At the DFT-PBEsol level, CaSn₂Se₃ [C2/m, No. 12] (remark: doubtful: it relaxed to a cell whose proportions differ from the given one's by over 8%) shows a V/N of 26.3 A^3/atom.
According to DFT-HSE06, substitutional In on the Sn site in FrSnTe₃ [P1̄, No. 2] (site fraction 1/6) (remark: doubtful: it includes the strain energy of another functional's geometry) has a substitutional energy of 0.10 eV.